{"compound": "zinc-blende GaAs", "space_group": "F-43m, #216", "system": "defect pair of an O-on-As substitution and a Sn-on-Ga substitution (OAs–SnGa), charge +1, spin 1/2, about C3v symmetry, nucleus: As with 3 Ga at 2.46 to 2.47 Å and 1 Sn at 2.61 Å, 2.61 Å from the atom with the most spin, mean of 3 alike", "method": "DD-PBE0 on HSE06 geometries", "remark": "this charge is never the stable one", "CQ(⁷⁵As) [MHz]": 63.7, "atomic spin population (Voronoi partitioning) [electrons]": 0.082}